Simulation summary

TaAsO₄ (space group C2/m) by r²SCAN+SOC => r2SCAN gap with the coupling 3.74 eV
Tl₂CaP₂O₆ (space group R3̄m) by DFT-r2SCAN => field gradient Vzz (Tl) 8.29 ×10²¹ V/m², field gradient's asymmetry (Tl) 0.00, field gradient Vzz (Ca) 1.13 ×10²¹ V/m², field gradient's asymmetry (Ca) 0.00, quadrupole coupling size (Ca) 1.12 MHz, highest NQR line (Ca) 0.240 MHz
BaCuZn₂ (space group Cmcm) by DFT-r2SCAN => nearest neighbours (Cu–Zn) 2.51 Å, nearest neighbours (Ba–Cu) 3.16 Å
NiU₂O₆ (space group P321) by r²SCAN+U => distance to the next valence band of its spin 0.00 eV, distance to the valence top of the other spin 0.10 eV
Fe₅RhAl₆ (space group Cmmm) by DFT-r2SCAN => plasma frequency 2.66 eV, rms Fermi velocity 3.33 ×10⁵ m/s, resistivity times mean free path 27.5 ×10⁻¹⁶ Ω m², lowest plasma frequency 2.30 eV, highest plasma frequency 2.91 eV, resistivity times mean free path along best axis 22.7 ×10⁻¹⁶ Ω m²
TaCo₃Ga₂ (space group P3̄m1) by DFT-r2SCAN => quadrupole coupling size (Ga) 2.24 MHz, highest NQR line (Ga) 1.12 MHz
Ir₂GaAl (space group P4/mmm) by DFT-r2SCAN => interband ε2 (3 eV) 14, interband ε2 (5 eV) 7.6
Ca₃MoO₆ (space group P2₁/c) by DFT-r2SCAN => mean Bader basin volume (Ca) 11.6 Å³, mean Bader basin volume (Mo) 8.3 Å³, mean Bader basin volume (O) 14.1 Å³
C₁₄H₁₉ClO (space group P2₁/m) by DFT-HSE06 => computed least direct gap 4.15 eV, computed band gap with spin-orbit coupling 4.15 eV
In2Ga3 (space group R-3m) by DFT-r2SCAN => states at the Fermi level 0.40 per eV per atom
Ba₃Cu₃Ga₈ (space group Immm) by DFT-r2SCAN => nearest neighbours (Cu–Ga) 2.45 Å, nearest neighbours (Ba–Cu) 3.32 Å, nearest neighbours (Ba–Ba) 3.63 Å
SrAg2GeF8 (space group P2/m) by DFT-r2SCAN => electron mass (normal to the ab plane) 0.51 m_e, electron mass (along b) 0.54 m_e, electron mass (along a) 0.63 m_e